Computed values

Crystal; Space group; Case; Theory; Remark; Result
HfSiO4; I41/amd; Si on Hf's site, charge +2, spin 1, about C1 symmetry; HSE06; a lower, rearranged state exists; "net spin on all the Hf atoms -0.02 electrons; net spin on all the O atoms 2.05 electrons; net spin on all the Si atoms -0.03 electrons"
monoclinic HfO2; #14; v_O defect, defect charge -1, S = 1/2, O position (4 × Hf, d_avg = 2.20 Å), ~C1 point symmetry; DD-PBE0 on HSE06 geometries; -; "net spin on all the Hf atoms 0.69 electrons; net spin on all the O atoms 0.30 electrons"
ordered Hf0.5Zr0.5O2; #7; v_O-v_Zr, polar orthorhombic phase, alternating Hf/Zr (001) layers, charge state -1, S = 1/2, O site coordinated by 1 Hf and 2 Zr (average distance 2.11 Å), approximately C1 symmetry; PBEsol on HSE06 geometries; this charge is never the stable one; "net spin on all the Hf atoms -0.02 electrons; net spin on all the O atoms 1.02 electrons; net spin on all the Zr atoms 0.00 electrons"